Calculated properties

NbFeLiO4 (space group Imma) (AFM, alternating (110) planes) was studied in LDA, where its density of states within about 0.4 eV of the Fermi level equals 0.492 states/eV per atom and its largest spin moment on one atom equals 3.565 μB.